Calculated properties

r2SCAN+U gives ZnNi7B16O32 [C2] a bulk modulus B of 207 GPa.